A (110)-oriented surface of tetragonal Sc<sub>4</sub>RuPd<sub>3</sub> (P4/mmm, tetragonal) (4.5 Å thin film) was studied in PBEsol (remark: doubtful), where its density of states within about 0.2 eV of the Fermi energy equals 0.755 states/eV per atom. Within r2SCAN, a (110) film of Au4Si (about 8 Å thick, with Cd for the outermost Au) is found to have a density of states within about 0.2 eV of the Fermi energy of 0.420 states/eV per atom. A (001)-oriented surface of tetragonal Y<sub>5</sub>Bi<sub>4</sub>S (I4/m, tetragonal) (6.1 Å thin film) was studied in HSE06 (remark: doubtful), where its density of states within about 0.2 eV of the Fermi energy equals 0.317 states/eV per atom. Within PBEsol, WC-type ruthenium monoboride is found to have a density of states within about 0.2 eV of the Fermi energy of 0.269 states/eV per atom and a Fermi-surface average of v<sub>F</sub> of 6.717 10⁵ m/s. A (10-10)-oriented surface of rhombohedral Ru<sub>5</sub>Rh (R32, rhombohedral) (6.7 Å thin film) was studied in HISS, where its density of states within about 0.2 eV of the Fermi energy equals 0.745 states/eV per atom. SrMgGe3 (Cmcm) was studied in MGGAC, where its density of states within about 0.2 eV of the Fermi energy equals 0.263 states/eV per atom. A (110)-oriented surface of tetragonal TaCuZn<sub>2</sub> (P4mm, tetragonal) (7.9 Å thin film) was studied in HISS+SOC, where its density of states within about 0.2 eV of the Fermi energy equals 0.339 states/eV per atom. A (010)-oriented surface of monoclinic Sr<sub>2</sub>ZnGa<sub>2</sub> (C2/m, monoclinic) (7.1 Å thin film) was studied in r2SCAN, where its density of states within about 0.2 eV of the Fermi energy equals 0.624 states/eV per atom.